First-principles data

With HSE06, we obtain for CsCl-type YAs (space group Pm-3m) a density of electronic states g(E) within roughly 0.2 eV on either side of the Fermi level of 0.283 states/eV per atom and an avg. Fermi velocity vF of 4.560 10⁵ m/s.
Calculations on Au3Cu7 (space group C2/m, monoclinic) (ε_[100] = -1.2%, uniaxial) with PBEsol yield a density of electronic states g(E) within roughly 0.2 eV on either side of the Fermi level of 0.282 states/eV per atom, a strain-induced change in total energy of 0.821 meV/atom and a longitudinal stress in uniaxial tension (+) or compression (−) of -1.782 GPa.
With optB86b-vdW, we obtain for MnZnB (space group Cmmm) a density of electronic states g(E) within roughly 0.2 eV on either side of the Fermi level of 0.692 states/eV per atom, a spin polarisation near the Fermi level of -7.02 % and a largest local magnetic moment (spin contribution) of 0.398 μ_B.
Calculations on Cr6WSi (space group Pm-3) with HSE06 yield a density of electronic states g(E) within roughly 0.2 eV on either side of the Fermi level of 0.402 states/eV per atom, an arithmetic mean of the Voigt and Reuss shear moduli of 112.1 GPa, a Young's modulus E in the Hill approximation of 296.9 GPa, a second-order elastic constant C11 of 541.0 GPa, a second-order elastic constant C12 of 151.4 GPa and a second-order elastic constant C44 of 76.12 GPa.